Computed values

Q: What does BLYP give for NbFeBi (F-43m) (on the lattice of NbFeSb)?
A: The calculated band gap is 0.6 eV.